When the (0001) surface of TiAl12 [P63/m] is calculated with r²SCAN, the E<sub>ad</sub> (intact N<sub>2</sub>, r2SCAN) is -0.76 eV.